Calculated properties

Formula & System & Theory & Remark & Result \\
\hline
amorphous Ga-Zn oxide (Ga:Zn = 5:1) & Ga atom (bonded to 4 O; 2.11 Å from the defect) at an O vacancy holding one H (charge +1; as H on metal; the missing O was bonded to 3 Ga; nearest metals Ga at 1.8 Å, Ga at 2.1 Å, Ga at 2.9 Å, Ga at 3.1 Å and Ga at 3.7 Å) & HSE06 on r2SCAN geometries & such values missed their lab check; a learned potential made the glass; includes a lasting rearrangement of the glass & ⁷¹Ga quadrupole coupling constant (C_Q) 32.6 MHz \\
amorphous In-Ga-Zn oxide (In:Ga:Zn = 2:3:1) & Ga atom (bonded to 5 O; 3.74 Å from the defect) at an O vacancy with one H 2.1 Å away (charge -1; as H on metal; the missing O was bonded to 1 In and 2 Ga; the metals nearest to the vacant site are Ga at 1.6 Å, Ga at 1.6 Å, In at 2.3 Å, Ga at 3.5 Å and Ga at 3.8 Å) & LAK on r2SCAN geometries & such values missed their lab check; a learned potential made the glass; metals trap two of the electrons, and in HSE06 such forms are almost never as stable as charge +1 & ⁷¹Ga quadrupole coupling constant (C_Q) -10.7 MHz \\
amorphous Ga$_{2}$O$_{3}$ (a-Ga$_{2}$O$_{3}$) & Ga atom (bonded to 4 O; 3.56 Å from the defect) at interstitial H (charge +1; as a hydroxyl; nearest metals Ga at 2.4 Å, Ga at 2.5 Å, Ga at 2.8 Å, Ga at 3.0 Å and Ga at 3.1 Å) & LAK on r2SCAN geometries & such values missed their lab check; a learned potential made the glass; includes a lasting rearrangement of the glass & ⁷¹Ga quadrupole coupling constant (C_Q) 22.0 MHz \\
amorphous In-Ga-Zn oxide (In:Ga:Zn = 1:4:1) & Ga atom (neighbours O at 1.84, 1.84, 1.85 and 1.86 Å; nearest metal Zn at 3.02 Å; 2.39 Å from the defect) at interstitial H (charge +1; as a hydroxyl; nearest metals Ga at 2.4 Å, Zn at 2.5 Å, Ga at 3.1 Å, Ga at 3.2 Å and Ga at 3.3 Å) & r2SCAN meta-GGA & such values missed their lab check; a learned potential made the glass; includes a lasting rearrangement of the glass & ⁷¹Ga quadrupole coupling constant (C_Q) 10.6 MHz; EFG asymmetry parameter η 0.62 \\
non-crystalline In-Ga oxide of metal composition In:Ga = 1:2 & Ga atom (bonded to 6 O; 3.71 Å from the defect) at an O vacancy holding two H (charge +2; as one H on metal and a hydroxyl; the missing O was bonded to 2 In and 1 Ga; nearest metals Ga at 1.9 Å, In at 2.7 Å, Ga at 3.0 Å, Ga at 3.2 Å and In at 3.4 Å) & HSE06 on r2SCAN geometries & such values missed their lab check; a learned potential made the glass & ⁷¹Ga quadrupole coupling constant (C_Q) 16.7 MHz \\
non-crystalline In-Ga oxide of metal composition In:Ga = 2:1 & Ga atom (bonded to 5 O; 3.55 Å from the defect) at an O vacancy holding two H (charge 0; as two H on metals; the missing O was bonded to 2 In and 1 Ga; nearest metals Ga at 1.9 Å, In at 2.0 Å, In at 2.1 Å, In at 3.4 Å and In at 3.8 Å) & LAK on r2SCAN geometries & such values missed their lab check; a learned potential made the glass; the structure isn't a minimum in HSE06; includes a lasting rearrangement of the glass & ⁷¹Ga quadrupole coupling constant (C_Q) -9.2 MHz \\
non-crystalline In-Ga oxide of metal composition In:Ga = 1:5 & Ga atom (neighbours O at 1.90, 1.93, 1.94 and 1.99 Å; H at 1.67 Å; nearest metal Ga at 2.94 Å; 1.67 Å from the defect) at an O vacancy holding two H (charge 0; as two H on metals; the missing O was bonded to 3 Ga; nearest metals Ga at 2.0 Å, Ga at 2.1 Å, Ga at 2.5 Å, Ga at 3.4 Å and In at 3.5 Å) & LAK on r2SCAN geometries & such values missed their lab check; a learned potential made the glass & ⁷¹Ga quadrupole coupling constant (C_Q) 15.3 MHz; EFG asymmetry parameter η 0.32 \\
reduced-density amorphous InGaZnO$_{4}$ (ρ = 5.53 g cm⁻³) & Ga atom (bonded to 4 O; 3.70 Å from the defect) at an O vacancy with one H 2.7 Å away (charge -1; as H on metal; the missing O was bonded to 2 In and 1 Zn; the metals nearest to the vacant site are Zn at 1.7 Å, In at 1.7 Å, In at 2.3 Å, Zn at 3.2 Å and In at 3.3 Å) & LAK on r2SCAN geometries & such values missed their lab check; a learned potential made the glass; metals trap two of the electrons, and in HSE06 such forms are almost never as stable as charge +1 & ⁷¹Ga quadrupole coupling constant (C_Q) -17.6 MHz \\
amorphous In-Ga-Zn-O (In:Ga:Zn = 1:2:1) & Ga atom (neighbours O at 1.81, 1.86, 1.88 and 1.98 Å; nearest metal Ga at 2.78 Å; 2.11 Å from the defect) at an O vacancy (charge +2; the missing O was bonded to 1 In and 2 Ga; nearest metals Ga at 2.1 Å, Ga at 2.3 Å, In at 3.2 Å, In at 3.4 Å and Ga at 3.5 Å) & LAK on r2SCAN geometries & such values missed their lab check; a learned potential made the glass; the structure isn't a minimum in HSE06; includes a lasting rearrangement of the glass & ⁷¹Ga quadrupole coupling constant (C_Q) 32.7 MHz; EFG asymmetry parameter η 0.27 \\
non-crystalline Ga-Zn oxide of metal composition Ga:Zn = 2:1 & Ga atom (bonded to 4 O at 1.83 to 1.89 Å) (the higher in coupling of 2 such), defect-free quenched configuration #3 & LAK on r2SCAN geometries & such values missed their lab check; a learned potential made the glass & ⁷¹Ga quadrupole coupling constant (C_Q) -10.3 MHz \\
amorphous In-Ga-Zn oxide (In:Ga:Zn = 1:3:2) & Ga atom (bonded to 4 O at 1.87 to 1.92 Å), defect-free, quenched sample 8 & LAK on r2SCAN geometries & such values missed their lab check; a learned potential made the glass & ⁷¹Ga quadrupole coupling constant (C_Q) 40.4 MHz \\
amorphous In-Ga-Zn oxide (In:Ga:Zn = 1:1:2) & Ga atom (bonded to 4 O; 2.80 Å from the defect) at interstitial H (charge -1; as a hydroxyl; nearest metals Ga at 2.3 Å, Zn at 2.5 Å, Ga at 2.5 Å, Ga at 2.8 Å and Zn at 3.0 Å) & LAK on r2SCAN geometries & such values missed their lab check; a learned potential made the glass; metals trap two of the electrons, and in HSE06 such forms are almost never as stable as charge +1; includes a lasting rearrangement of the glass & ⁷¹Ga quadrupole coupling constant (C_Q) -13.0 MHz \\
amorphous In-Ga-Zn-O (In:Ga:Zn = 1:3:6) & Ga atom (bonded to 4 O at 1.82 to 1.88 Å), defect-free quenched configuration #5 & r2SCAN with semicore states & such values missed their lab check; a learned potential made the glass & ⁷¹Ga quadrupole coupling constant (C_Q) -13.3 MHz \\
non-crystalline Ga-Zn oxide of metal composition Ga:Zn = 1:2 & Ga atom (neighbours O at 1.81, 1.84 and 1.94 Å; H at 1.58 Å; nearest metal Ga at 2.85 Å; 1.58 Å from the defect) at an O vacancy holding one H (charge -1; as H on metal; the missing O was bonded to 2 Ga and 1 Zn; nearest metals Zn at 1.8 Å, Ga at 1.9 Å, Ga at 2.1 Å, Zn at 2.7 Å and Ga at 3.4 Å) & r2SCAN meta-GGA & such values missed their lab check; a learned potential made the glass; metals trap two of the electrons, and in HSE06 such forms are almost never as stable as charge +1 & ⁷¹Ga quadrupole coupling constant (C_Q) 27.0 MHz; EFG asymmetry parameter η 0.46 \\
non-crystalline In-Ga oxide of metal composition In:Ga = 3:1 & Ga atom (bonded to 4 O; 3.42 Å from the defect) at an O vacancy holding two H (charge +2; as one H on metal and a hydroxyl; the missing O was bonded to 2 In and 2 Ga; nearest metals Ga at 1.8 Å, In at 2.4 Å, Ga at 2.4 Å, In at 2.4 Å and Ga at 3.4 Å) & HSE06 on r2SCAN geometries & such values missed their lab check; a learned potential made the glass & ⁷¹Ga quadrupole coupling constant (C_Q) -10.7 MHz \\
non-crystalline Ga-Zn oxide of metal composition Ga:Zn = 1:1 & Ga atom (with a share of the trapped electrons; neighbours O at 1.80 and 1.90 Å; H at 2.14 Å; nearest metal Zn at 2.35 Å; 1.85 Å from the defect) at an O vacancy holding one H (charge -1; as H on metal; the missing O was bonded to 2 Ga and 1 Zn; nearest metals Ga at 1.8 Å, Ga at 1.8 Å, Zn at 2.4 Å, Zn at 3.0 Å and Zn at 3.3 Å) & HSE06 on r2SCAN geometries & such values missed their lab check; a learned potential made the glass; metals trap two of the electrons; the sign means little, as η is near 1 & ⁷¹Ga quadrupole coupling constant (C_Q) -52.5 MHz; EFG asymmetry parameter η 0.95 \\
amorphous In-Ga-Zn-O (In:Ga:Zn = 4:2:3) & Ga atom (bonded to 5 O; 3.71 Å from the defect) at an O vacancy holding one H (charge -1; as H on metal; the missing O was bonded to 2 In and 2 Zn; nearest metals In at 1.7 Å, In at 2.1 Å, Zn at 2.3 Å, Zn at 2.3 Å and In at 3.2 Å) & LAK on r2SCAN geometries & such values missed their lab check; a learned potential made the glass; metals trap two of the electrons, and in HSE06 such forms are almost never as stable as charge +1 & ⁷¹Ga quadrupole coupling constant (C_Q) 17.0 MHz \\
amorphous In-Ga oxide (In:Ga = 1:1) & Ga atom (with a share of the trapped electrons; neighbours O at 1.87, 2.08 and 2.11 Å; nearest metal In at 2.96 Å; 3.32 Å from the defect) at an O vacancy holding one H (charge -1; as H on metal; the missing O was bonded to 3 In and 1 Ga; nearest metals Ga at 1.9 Å, In at 2.4 Å, In at 2.6 Å, In at 2.7 Å and In at 3.1 Å) & HSE06 on r2SCAN geometries & such values missed their lab check; a learned potential made the glass; it may ionize in a larger cell; metals trap two of the electrons, and in HSE06 such forms are almost never as stable as charge +1; includes a lasting rearrangement of the glass & ⁷¹Ga quadrupole coupling constant (C_Q) -30.9 MHz; EFG asymmetry parameter η 0.68 \\